Simulation summary

At the r2SCAN+U level, Sr4Fe4O11 [Pnnm] shows an EFG Vzz (Sr) of 2.94 ×10²¹ V/m², an asymmetry parameter of the electric field gradient at Sr of 0.59, a Sr NQCC (absolute value) of 21.7 MHz and a highest-frequency Sr NQR line of 3.51 MHz. At the r²SCAN level, Ca2CuAu6 [P-3m1] shows an EFG Vzz (Ca) of 0.58 ×10²¹ V/m², an asymmetry parameter of the electric field gradient at Ca of 0.00, a Ca NQCC (absolute value) of 0.574 MHz, a highest-frequency Ca NQR line of 0.123 MHz, an EFG Vzz (Cu) of -3.08 ×10²¹ V/m² and an asymmetry parameter of the electric field gradient at Cu of 0.00. At the r²SCAN level, Ba3Li4As4 [Immm, no. 71] shows an EFG Vzz (Li) of 0.083 ×10²¹ V/m², an asymmetry parameter of the electric field gradient at Li of 0.21, a Li NQCC (absolute value) of 0.080 MHz and a highest-frequency Li NQR line of 0.041 MHz. At the r2SCAN+U level, RbCr(CO3)2 [R-3] shows an EFG Vzz (Rb) of -9.27 ×10²¹ V/m², an asymmetry parameter of the electric field gradient at Rb of 0.00, a Rb NQCC (absolute value) of 29.9 MHz, a highest-frequency Rb NQR line of 15.0 MHz, an EFG Vzz (Cr) of 0.44 ×10²¹ V/m² and an asymmetry parameter of the electric field gradient at Cr of 0.00.